Calculated properties

RbMnPuSe3 in P2_1/m / r2SCAN+rVV10 / main component V_zz of the EFG tensor at Rb -1.91 ×10²¹ V/m² / quadrupole asymmetry parameter for rubidium 0.23 / absolute value of eQV_zz/h at the rubidium nucleus 6.16 MHz / highest NQR transition frequency for Rb 3.11 MHz / main component V_zz of the EFG tensor at Mn -2.42 ×10²¹ V/m² / quadrupole asymmetry parameter for manganese 0.71
MgSn(SO4)2 in C2/m / r2SCAN meta-GGA / main component V_zz of the EFG tensor at Mg -0.99 ×10²¹ V/m² / quadrupole asymmetry parameter for magnesium 0.05 / absolute value of eQV_zz/h at the magnesium nucleus 4.75 MHz / highest NQR transition frequency for Mg 1.42 MHz / main component V_zz of the EFG tensor at Sn -6.72 ×10²¹ V/m² / quadrupole asymmetry parameter for tin 0.12
Cs2HgOH in P21/m / r2SCAN+rVV10 / main component V_zz of the EFG tensor at O 13.8 ×10²¹ V/m² / quadrupole asymmetry parameter for oxygen 0.02 / absolute value of eQV_zz/h at the oxygen nucleus 8.55 MHz / highest NQR transition frequency for O 2.56 MHz / main component V_zz of the EFG tensor at H 4.22 ×10²¹ V/m² / quadrupole asymmetry parameter for hydrogen 0.01
Sc3NiPd2Ga3 in P-62m / r2SCAN meta-GGA / main component V_zz of the EFG tensor at Ga 3.29 ×10²¹ V/m² / quadrupole asymmetry parameter for gallium 0.74 / absolute value of eQV_zz/h at the gallium nucleus 13.6 MHz / highest NQR transition frequency for Ga 7.39 MHz
LaNiAl4 in Cmcm / r2SCAN meta-GGA / main component V_zz of the EFG tensor at La 8.86 ×10²¹ V/m² / quadrupole asymmetry parameter for lanthanum 0.64 / absolute value of eQV_zz/h at the lanthanum nucleus 44.1 MHz / highest NQR transition frequency for La 9.05 MHz / main component V_zz of the EFG tensor at Ni -1.36 ×10²¹ V/m² / quadrupole asymmetry parameter for nickel 0.79
LaNiIn in Pnma / r2SCAN meta-GGA / main component V_zz of the EFG tensor at La 9.98 ×10²¹ V/m² / quadrupole asymmetry parameter for lanthanum 0.27 / absolute value of eQV_zz/h at the lanthanum nucleus 49.7 MHz / highest NQR transition frequency for La 10.6 MHz / main component V_zz of the EFG tensor at Ni 8.04 ×10²¹ V/m² / quadrupole asymmetry parameter for nickel 0.29
Cs2K3TlBr6 in C2/m / r2SCAN+rVV10 / main component V_zz of the EFG tensor at Cs -3.51 ×10²¹ V/m² / quadrupole asymmetry parameter for cesium 0.49 / absolute value of eQV_zz/h at the cesium nucleus 0.291 MHz / highest NQR transition frequency for Cs 0.061 MHz / main component V_zz of the EFG tensor at Tl -2.51 ×10²¹ V/m² / quadrupole asymmetry parameter for thallium 0.67
ZnIrAsO6 in P-31c / r2SCAN meta-GGA / main component V_zz of the EFG tensor at Zn -0.60 ×10²¹ V/m² / quadrupole asymmetry parameter for zinc 0.00 / absolute value of eQV_zz/h at the zinc nucleus 1.76 MHz / highest NQR transition frequency for Zn 0.527 MHz / main component V_zz of the EFG tensor at As 2.95 ×10²¹ V/m² / quadrupole asymmetry parameter for arsenic 0.00